Simulation summary

Q: What does ωB97M-V//PBE0-D3(BJ) give for the gas-phase reaction Co(CO)2(NO)(NCMe) → Co(CO)(NO)(NCMe) + CO (NCMe: acetonitrile) (remark: this method missed its lab check; the functionals disagree widely; spin-contaminated)?
A: The bond dissociation enthalpy (BDE) at 298 K is 101.5 kJ mol⁻¹, the Gibbs energy change on reaction at 298 K and 1 bar is 52 kJ mol⁻¹, the Gibbs energy change on reaction at 500 K and 1 bar is 17 kJ mol⁻¹ and the Gibbs energy change on reaction at 700 K and 1 bar is -17 kJ mol⁻¹.

Task: estimate the HSE06 on r2SCAN geometries result for the growth-type intrinsic stacking fault (I1) on (0001) in beryllium oxide [P6₃mc, hexagonal] (ε_∥ = −2% (biaxial, in-plane, tension positive)) (remark: not checked against measurements).
Answer: fault energy per unit area 31.5 mJ/m²

Q: What does ωB97M-V//ωB97X-D3(BJ) give for the gas-phase dissociative electron attachment e⁻ + BMe2(OAc) → BMe2 + OAc⁻ (remark: not checked against measurements)?
A: The minimum energy thermochemically required for the reaction at 0 K is 2.60 eV.

Q: What does HSE06 on r2SCAN geometries give for a Zn atom (bonded to 4 O; 3.27 Å from the defect) at an O vacancy (charge +2; the missing O was bonded to 4 Zn; nearest metals Zn at 1.9 Å, Zn at 2.3 Å, Zn at 2.3 Å, Zn at 2.6 Å and Zn at 3.1 Å) in a-InZnO (In:Zn = 1:5) (remark: such values missed their lab check; a learned potential made the glass)?
A: The QCC C_Q for Zn-67 is -16.5 MHz.

Task: estimate the harmonic transition-state theory on r2SCAN+rVV10//rev-vdW-DF2 result for the dissociation step cyclo[C(CH₂CH₃)(SiCl₂)CHCHCHCH]_ads → CpEt_ads + SiCl₂_ads on the CoSi₂(111) slab terminated by Si (remark: the same calculation in rev-vdW-DF2 missed its lab check on barriers).
Answer: base-10 logarithm of the forward reaction rate constant in s⁻¹ at 200 °C 4.6, base-10 logarithm of the forward reaction rate constant in s⁻¹ at 300 °C 6.2, base-10 logarithm of the forward reaction rate constant in s⁻¹ at 400 °C 7.4 and log10 of the reverse rate coefficient in s⁻¹ per surface site at 300 °C, for unit coverages of the reacting species 2.6

Task: estimate the transition-state theory on HSE06-D3(BJ)//r2SCAN+rVV10 result for H2O adsorbed on a full inhibitor layer of bis(dimethylamino)dimethylsilane (bound by SiMe2(NMe2)2 + H* → SiC4H12N* + C2H7N; 3.1 per nm²) on a-Ta₂O₅ with a surface OH coverage of 4.7 per nm² (in-plane cell area 1.27 nm²) (remark: r2SCAN+rVV10 missed its lab check on layers' densities and losses; one patch of a glass that a learned potential made; the slab has a lower form).
Answer: molecular desorption activation energy from the local Arrhenius slope at 250 °C 0.53 eV, log10 of the molecular desorption rate constant in s⁻¹ at 150 °C 9.8, log10 of the molecular desorption rate constant in s⁻¹ at 250 °C 11.1, log10 of the molecular desorption rate constant in s⁻¹ at 350 °C 11.9 and log10 of the molecular desorption rate constant in s⁻¹ at 450 °C 12.4

Task: estimate the r2SCAN-D4//ωB97X-D3(BJ) result for the gas-phase dissociative ionization e⁻ + Ti(NEtMe) → Ti⁺ + NEtMe + 2 e⁻ (remark: not checked against measurements; a ground state's spin is unsure).
Answer: minimum energy thermochemically required for the reaction at 0 K 9.57 eV

Task: estimate the transition-state theory on HSE06-D3(BJ)//r2SCAN+rVV10 result for the reaction Si2H6(g) → SiH3* + SiH3* (dissociative adsorption) at two bonded surface atoms (bare Si and bare Si) on hydrogen-passivated silicon (110) surface outside the reaction site (in-plane supercell area 1.25 nm²) (remark: r2SCAN+rVV10 missed its lab check on barriers).
Answer: log10 of the gas-surface reaction rate in s⁻¹ per free site at a reactant gas pressure of 1 Torr and 400 °C 3.2, log10 of the gas-surface reaction rate in s⁻¹ per free site at a reactant gas pressure of 1 Torr and 600 °C 3.0, log10 of the gas-surface reaction rate in s⁻¹ per free site at a reactant gas pressure of 1 Torr and 800 °C 2.8, log10 of the gas-surface reaction rate in s⁻¹ per free site at a reactant gas pressure of 1 Torr and 1000 °C 2.7, log k (base 10, s⁻¹) referenced to the adsorbed state, T = 400 °C 9.8 and log k (base 10, s⁻¹) referenced to the adsorbed state, T = 600 °C 10.4